crystal; space group; system; measured; functional; remark; result
InAl4Sb5; I-4m2; (100) surface, 8.8 Å film; -; WC; -; electron affinity (EA) 3.94 eV
Sc4IrNi2Cu; R-3m; -; -; r²SCAN+rVV10; -; ΔEf -0.61 eV atom⁻¹
monoclinic tungsten(VI) oxide; P21/c, monoclinic; -; band gap = 2.6 eV (n-type); DFT-HSE06; doubtful; "calculated widest gap in the density of states around EF 2.818 eV; calculated energy of the lowest unoccupied state relative to the highest occupied state 2.818 eV"
In2Ga3PAs4; Cm; neutral As vacancy (site 1 of 4), 30-atom cell; -; DFT-r2SCAN; -; "average displacement of first-nearest-neighbor atoms away from the defect site -0.200 Å; largest atomic shift in the host crystal 0.957 Å"
SrAuZnSi2; I-4m2; neutral Sr vacancy, 25-atom cell; -; DFT-r2SCAN; -; density of states N(E) averaged over approximately EF ± 0.4 eV 0.275 states/eV per atom
Mg6MnGa2; P-62m, hexagonal; (10-10) surface, 20.8 Å thick layer; -; vdW-DF-cx; not the ground state; "density of states N(E) averaged over approximately EF ± 0.2 eV 0.641 states/eV per atom; spin polarisation in the vicinity of the Fermi level -42.80 %; maximum local spin moment 3.465 μ_B"
RbTlCdSe2; C2/m, monoclinic; As incorporated on the Se sublattice (3-fold site), 1 in every 12 substituted; -; HLE16; -; "cell spin magnetic moment 0.997 μ_B; maximum local spin moment 0.389 μ_B"
diindium tritelluride (In2Te3); P1, triclinic; isolated sheet, thickness 1 layer; -; OFR2; -; VBM depth below vacuum 5.13 eV
Y2IrIn; P4/mmm; -; -; optB88-vdW; doubtful: it includes the strain energy of another functional's geometry; ΔEf -0.75 eV atom⁻¹
RhPt2B; Pmmn, orthorhombic; -; -; r²SCAN+SOC; -; density of states N(E) averaged over approximately EF ± 0.4 eV 0.640 states/eV per atom
Ga5BAs6; P1; -; -; r²SCAN0; -; "calculated widest gap in the density of states around EF 1.833 eV; calculated energy of the lowest unoccupied state relative to the highest occupied state 1.833 eV"
Nb5Si3; Fmmm; -; -; HSE03; -; density of states N(E) averaged over approximately EF ± 0.4 eV 0.335 states/eV per atom
Ta4CN3; P-6m2, hexagonal; As incorporated on the N sublattice (site 1 of 2), 1 in every 12 substituted; -; DFT-r2SCAN; -; "unit cell dimension a 2.999 Å; unit-cell edge length c 11.68 Å; average distance from the dopant site to its 6 nearest neighbors 2.401 Å; change in cell volume per atom 4.029 %"
WRu2Ga; P4/mmm, tetragonal; -; -; DFT-PBEsol; -; ΔEf -0.20 eV atom⁻¹
Mo2ZnO4; P-1; -; -; r²SCAN+SOC; -; density of states N(E) averaged over approximately EF ± 0.4 eV 0.300 states/eV per atom
Li2PtO3; C2/m; -; -; DFT-r2SCAN; doubtful; orientationally averaged effective hole mass (harmonic average) 2.183 m_e
MgCd3HgTe5; Cm, monoclinic; -; -; WC; -; orientationally averaged effective hole mass (harmonic average) 0.139 m_e
CrPd2Au6; C2/m, monoclinic; (010) surface, 7.9 Å thick layer; -; r²SCAN+rVV10; not the ground state; "density of states N(E) averaged over approximately EF ± 0.2 eV 0.397 states/eV per atom; spin polarisation in the vicinity of the Fermi level 30.30 %; maximum local spin moment 4.091 μ_B"
zeta′-Au5Sn; -; (10-10) surface, 8.8 Å thick layer; -; DFT-PBEsol; -; workfunction 4.87 eV
ScHfTaO6; P42nm, tetragonal; -; -; MS0; -; orientationally averaged effective hole mass (harmonic average) 2.064 m_e
LaIrCoO6; P312; -; -; DFT-PBEsol; -; bulk modulus K 152 GPa
barium nickelate (BaNiO3); P63mc, hexagonal; (11-20) surface, 11.2 Å thick layer; -; HSE12; -; calculated Eg (direct) 3.117 eV
Cu7PtAu; Imm2; -; -; EAM (force field); -; average volume per atom 12.5 A^3/atom
potassium trifluoroargentate(II) (KAgF3); Pnma, orthorhombic; -; -; PET-MAD-S 1.6 (machine-learned potential); -; ΔEf -2.07 eV atom⁻¹